First-principles data

Task: estimate the HSE06 result for Mg_Ga near the a-Al$_{2}$O$_{3}$/a-InGaZnO$_{4}$ interface (5-coordinated site (all O) in amorphous InGaZnO$_{4}$, 0.2 Å away from interface 2) (remark: one site in one model; shallow levels aren't counted).
Answer: energetically favored charge state with the Fermi level at the top of the valence band of amorphous InGaZnO$_{4}$ 1 e and defect charge state with the Fermi level at the conduction band edge of amorphous InGaZnO$_{4}$ -1 e

Task: estimate the HISS result for interstitial Ga near the interface of amorphous SiO2 on amorphous InGaZnO4 (model 2) (0.9 Å into the amorphous InGaZnO4 from interface 2, bonded to 5 O at charge +3, bonded to 3 O + 1 Si at charge +1) (remark: one site in one model; shallow levels aren't counted; includes a wider rearrangement of the stack).
Answer: energetically favored charge state with the Fermi level at the top of the valence band of amorphous InGaZnO$_{4}$ 3 e and defect charge state with the Fermi level at the conduction band edge of amorphous InGaZnO$_{4}$ 1 e